Computed values

Crystal; Symmetry; Functional; Remark; Formation energy referenced to the P-6m2 phases of TiPtGe and TiCoGe [meV/atom]
Ti3Co2PtGe3; R32; RPA@PBEsol; doubtful: it includes the strain energy of another functional's geometry; 3.470